Calculated properties

formula	symmetry	functional	share of the crystal's semilocal gap that the face keeps [%]
BaSrMg₄Sb₄	P3̄m1, #164	derived from a search for surface states (r2SCAN)	100